Calculated properties

* SrZrAs2O8 (C2/m): DFT (PBEsol) formation energy -2.22 eV per atom
* Zr₃TiMo₂N₆ (C2/m, no. 12): hybrid DFT (HSE06) calculated band gap E_g 0.00 eV
* Bi₂SSeI₂, chlorine-on-iodine substitution (site 2 of 2) in a sheet, 1 out of 12: r²SCAN+D3(BJ) (remark: doubtful) electron affinity 4.45 eV
* VPd3Te8 (C2/m): DFT (PBEsol) (remark: not the ground state) electronic density of states near the Fermi level (within about 0.4 eV) 0.576 states/eV per atom, spin polarization around the Fermi energy 18.19 %, max. atomic spin moment m_s 1.618 Bohr magnetons
* Au₃Ag₂In(112̄0) slab (P6̄m2, no. 187), film 5.9 angstroms in thickness: hybrid DFT (HSE06) (remark: doubtful) electronic density of states near the Fermi level (within about 0.2 eV) 0.223 states/eV per atom
* Sc2RuNi (P4/mmm), (110) surface, 11.2 Å film: DFT (PBEsol) electronic density of states near the Fermi level (within about 0.2 eV) 0.672 states/eV per atom
* 4H hexagonal elemental silver(101̄1) slab, film 4.2 angstroms in thickness: DFT (PBEsol) electronic density of states near the Fermi level (within about 0.2 eV) 0.294 states/eV per atom
* Ba₂Cu₂BiS₅(010) slab (C2/m, no. 12), film 8.1 angstroms in thickness: r²SCAN+D3(BJ)-ATM electronic density of states near the Fermi level (within about 0.2 eV) 0.507 states/eV per atom
* WAl₅ (C2/c, no. 15), hafnium-on-tungsten substitution, 1 out of 6: DFT (PBEsol) electronic density of states near the Fermi level (within about 0.4 eV) 0.240 states/eV per atom
* SrAgIn₂ (R3̄m, no. 166): DFT (PBEsol) mean atomic volume 27.5 A^3/atom
* GaAl5N6 (Amm2), neutral Al vacancy (site 3 of 5), 48-atom cell: DFT (r2SCAN) (remark: doubtful) M_tot per cell 2.926 Bohr magnetons, max. atomic spin moment m_s 0.467 Bohr magnetons
* Ag2CO3 (P21/m), Be substituting for C, 1 in 6: hybrid DFT (HSE06) calculated max. energy gap near E_F 1.354 eV, calculated energy of the lowest unoccupied state relative to the highest occupied state 0.337 eV; vs experiment: undoped Ag2CO3 (monoclinic, P21/m): band gap = 2.5 eV
* hexagonal zirconium monoxide (P6̄2m, no. 189), ruthenium-on-zirconium substitution (6-fold site), 1 out of 18: HISS electronic density of states near the Fermi level (within about 0.4 eV) 0.167 states/eV per atom
* Ta₃V₂N₅ (P6̄m2, no. 187), carbon-on-nitrogen substitution (site 1 of 3), 1 out of 20: DFT (r2SCAN) lattice constant a 2.878 angstrom, lattice constant c 13.91 angstrom, average nearest-neighbor distance at the 6-coordinate dopant site 2.152 angstrom, per-atom volume change ΔV/V_0 0.302 %
* KNaPH (P3m1), Ba substituting for K, 1 in 18: DFT (r2SCAN) lattice constant a 4.978 angstrom, lattice constant c 4.353 angstrom, average nearest-neighbor distance at the 3-coordinate dopant site 2.986 angstrom, per-atom volume change ΔV/V_0 1.270 %
* Hf3Ti2N5 (I4/mmm), Sn substituting for Hf (site 2 of 2), 1 in 15: DFT (PBEsol) electronic density of states near the Fermi level (within about 0.4 eV) 0.382 states/eV per atom